At the DFT (PBEsol) level, intermetallic CaMgPt$_2$Al$_2$ in #164 shows a ΔE$_f$ of -0.86 eV atom⁻¹. At the SCAN level, CsKSiH$_6$ in #216 (remark: doubtful: it includes the strain energy of another functional's geometry) shows a ΔE$_f$ of -0.26 eV atom⁻¹. According to r2SCAN+D3(BJ), a two-dimensional crystal of Zr$_4$SnSe$_{10}$ (zirconium tin selenide) in #12 (1 layer) has a ΔE$_f$ of -1.24 eV atom⁻¹. According to rVV10, HfZr$_2$S$_2$Se$_4$ in #8 has a ΔE$_f$ of -1.43 eV atom⁻¹. According to SevenNet-0+D3(BJ) (machine-learned potential), a two-dimensional crystal of Sn$_2$PtS$_6$ (tin platinum sulfide) in #12 (1 layer) has a ΔE$_f$ of -0.40 eV atom⁻¹. According to PET-OMAD-S+D3(BJ) (machine-learned potential), TiSn$_4$S$_8$Se$_2$ in #12 has a ΔE$_f$ of -0.68 eV atom⁻¹. At the hybrid DFT (HSE06) level, intermetallic CaPd$_2$Sn in #194 (remark: doubtful: it includes the strain energy of another functional's geometry) shows a ΔE$_f$ of -0.87 eV atom⁻¹. At the DFT (r2SCAN) level, BaSrSnTe$_3$ (barium strontium tin telluride) in #5 shows a ΔE$_f$ of -1.43 eV atom⁻¹. At the hybrid DFT (HSE06) level, RbSnCl$_3$ (rubidium tin chloride) in #11 shows a ΔE$_f$ of -1.50 eV atom⁻¹. According to vdW-DF, MgLaSi2 in I41/amd (remark: doubtful: it includes the strain energy of another functional's geometry) has a ΔE$_f$ of -0.51 eV atom⁻¹. According to DFT (PBEsol), WIr5Al4 in P4/mmm has a ΔE$_f$ of -0.78 eV atom⁻¹. According to DFT (PBEsol), Cu$_2$ZnSiS$_2$Se$_2$ in #5 has a ΔE$_f$ of -0.48 eV atom⁻¹. According to DFT-LDA, MnFeB$_8$ (manganese iron boride) in #10 (remark: doubtful: it includes the strain energy of another functional's geometry) has a ΔE$_f$ of -0.28 eV atom⁻¹. At the DFT (PBEsol) level, intermetallic Sr$_4$Zn in #87 shows a ΔE$_f$ of -0.04 eV atom⁻¹. According to vdW-DF, BaSrMgIn in F-43m (remark: doubtful: it includes the strain energy of another functional's geometry) has a ΔE$_f$ of -0.38 eV atom⁻¹. According to rev-vdW-DF2, intermetallic LaPd$_2$Ga in #166 (remark: doubtful: it includes the strain energy of another functional's geometry) has a ΔE$_f$ of -0.82 eV atom⁻¹. At the hybrid DFT (HSE06) level, BaIrO$_2$ (barium iridium oxide) in #63 (remark: doubtful: it includes the strain energy of another functional's geometry) shows a ΔE$_f$ of -1.61 eV atom⁻¹. At the OFR2 level, Zr$_2$O (zirconium oxide) in #58 (remark: doubtful: it includes the strain energy of another functional's geometry) shows a ΔE$_f$ of -1.91 eV atom⁻¹. According to DFT (r2SCAN), Sn$_6$Si$_5$C in #8 has a ΔE$_f$ of 0.32 eV atom⁻¹. According to hybrid DFT (HSE06), Ge$_2$SnF$_8$ in #12 (remark: doubtful: it includes the strain energy of another functional's geometry) has a ΔE$_f$ of -2.30 eV atom⁻¹. At the r2SCAN-L level, intermetallic Rh$_3$Cu in #166 (remark: doubtful: it includes the strain energy of another functional's geometry) shows a ΔE$_f$ of 0.04 eV atom⁻¹. According to DFT (PBEsol), Na3LiWO5 in P-1 has a ΔE$_f$ of -2.08 eV atom⁻¹. At the DFT (r2SCAN) level, Mg2Pd4Sn3 in C2/m shows a ΔE$_f$ of -0.59 eV atom⁻¹. According to r2SCAN+D3(BJ)-ATM, Cs$_5$CuAs$_2$ (cesium copper arsenide) in #166 (remark: doubtful: it includes the strain energy of another functional's geometry) has a ΔE$_f$ of -0.45 eV atom⁻¹.